First-principles data

[r²SCAN+D4] monoclinic AuHS in C2/m: ΔHf = -0.12 eV/atom
[r2SCAN] half-Heusler LiMgSb: calculated band gap = 1.32 eV
[PBEsol] cubic La3SnN in Pm-3m: bulk resistivity at room temperature = 39.8 micro-ohm cm
[a learned potential] tetragonal ordered Zr0.5Ti1.5As in I4/mmm, pair: Ti Zr: lowest two-atom swap energy from a machine-learned potential (MLIP-relaxed cells, no DFT relaxation) = -0.05 eV, energy above the parent crystal of the most favorable other chemical ordering, from a machine-learning interatomic potential in cells optimized by it and not by DFT (smallest cells, or any if clearly below the parent) = -11 meV/atom
[Boltzmann equation in PBEsol] triclinic BiTaO4, temperature: 300: average lattice thermal conductivity at room temperature from the Boltzmann transport equation (PBEsol) = 2.20 W m⁻¹ K⁻¹, lattice thermal conductivity along the least conductive direction at room temperature (BTE, PBEsol) = 1.81 W m⁻¹ K⁻¹, κL,max/κL,min at room temperature from the PBEsol phonon BTE = 1.45, PBEsol-BTE average phonon linewidth normalized by frequency at room temperature = 4.2 %, relative contribution of phonon coherences to the lattice thermal conductivity at room temperature (BTE, PBEsol) = 30 %
[rev-vdW-DF2] Ba5O4S in C2/m: net spin moment = 0.00 μB/atom
[PBE] rhombohedral Ba2Zn3Se in R-3m: ΔHf = -0.73 eV/atom
[r2SCAN] BaSn2S2 in P-3m1: volumetric mass density = 4.17 g/cm³, energy relative to competing phases = 71 meV/atom, cohesive energy Ec = 4.03 eV/atom, density of states at the Fermi level = 0.02 per eV per atom